Simulation summary

GGA-PBE predicts that the Pb_Li defect in ilmenite-type lithium niobate (space group R-3, rhombohedral) (on 1 of 8 sublattice sites) (remark: doubtful: it includes the strain energy of another functional's geometry) has a substitution energy E_sub of 4.17 eV.
SevenNet-l3i5 (machine-learned potential) predicts that Hf4TeS3O20 (space group Pm) has a formation energy per atom of -2.17 eV atom⁻¹.